At the a thermal average over PBEsol's bands (fitted to HSE06's) level, CuPt-ordered InGaP2 (carriers: electrons) shows an electron conductivity effective mass (HSE06) of 0.133 m0.